Calculated properties

Formula; Symmetry; Method; Remark; Energy of mixing from Ba3CaMg2 and Eu3CaMg2 in the P4/mmm structure [meV/atom]
BaCa2Eu5Mg4; I4/mmm, #139; MACE-MPA-0 (machine-learned potential); doubtful: the cell and its end members may not have kept one structure; 13.71